Compound	Symmetry	System	Functional	Remark	Result
Ni2CuSn	F-43m	-	LAK	-	DOS within ~0.2 eV of EF 0.532 states/eV per atom; mean magnitude of the group velocity on the Fermi surface 6.450 10⁵ m/s
CsCN (cesium cyanide)	Pmmn	-	HSE06 hybrid DFT	without LO-TO splitting	highest phonon wavenumber at q = 0 (without LO–TO splitting) 2172 cm-1
ordered Ga0.75Al0.25Se0.75S0.25	P3m1	-	SCAN+rVV10	-	effective mass of electrons 0.57 m0
TiFe2Si3	Cmmm	-	vdW-DF2	-	DOS within ~0.2 eV of EF 0.638 states/eV per atom
NbMoCo4	F-43m	-	r2SCAN meta-GGA	-	formation energy from the elements 0.12 eV per atom
Ni2Se3	R-3m	-	DFT-LDA	-	DOS within ~0.2 eV of EF 0.486 states/eV per atom
BeAg2GeO4	I-4	-	DFT (PBEsol)	-	elastic stiffness coefficient c33 139.6 GPa; elastic stiffness coefficient c44 11.80 GPa; Hill-averaged Poisson ratio 0.423; polycrystalline P-wave velocity 4.952 km s⁻¹; transverse wave speed cT in a polycrystalline solid 1.805 km s⁻¹; θD from the mean sound velocity 269.2 K
Fe5Si7	I4mm	-3% biaxial strain in the (001) plane, other dimensions held	r2SCAN meta-GGA	doubtful	E_strained − E_unstrained 36.22 meV per atom; average in-plane normal stress (+ tensile, − compressive) -16.26 GPa
Sr4CuAg3Zn2	Cm	-	HSE06 hybrid DFT	-	theoretical band gap Eg 0.00 eV
PbMgSn2Te4	Cmmm	-	MACE-MPA-0 (machine-learned potential)	-	bulk elastic modulus 38 GPa
PdNiAu6	I4/mmm	-	AM05	doubtful: it includes the strain energy of another functional's geometry	formation energy from the elements 0.01 eV per atom
Ag2AuAl	P4/mmm	-	r2SCAN meta-GGA	-	elastic stiffness coefficient c13 104.7 GPa; elastic stiffness coefficient c33 131.5 GPa; elastic stiffness coefficient c44 38.73 GPa; Hill-averaged Poisson ratio 0.380; polycrystalline P-wave velocity 3.818 km s⁻¹; transverse wave speed cT in a polycrystalline solid 1.679 km s⁻¹
GaSb5	C2/c	at 6 GPa	rev-vdW-DF2	-	DOS within ~0.4 eV of EF 0.484 states/eV per atom
Ru2NiSnSi2	P4/mmm	-	DFT (PBEsol)	-	elastic stiffness coefficient c33 300.5 GPa; elastic stiffness coefficient c44 48.26 GPa; Hill-averaged Poisson ratio 0.363; polycrystalline P-wave velocity 5.615 km s⁻¹; transverse wave speed cT in a polycrystalline solid 2.602 km s⁻¹; θD from the mean sound velocity 367.7 K
TlHCl2	P2_1/m	-	BEEF-vdW	doubtful: it relaxed to a cell whose proportions differ from the given one's by over 8%; without LO-TO splitting	highest phonon wavenumber at q = 0 (without LO–TO splitting) 2620 cm-1
MgIrRhAl	F-43m	+3% biaxial strain in the (001) plane	SCAN	-	DOS within ~0.2 eV of EF 0.256 states/eV per atom; mean magnitude of the group velocity on the Fermi surface 9.698 10⁵ m/s; E_strained − E_unstrained 28.88 meV per atom; average in-plane normal stress (+ tensile, − compressive) 11.12 GPa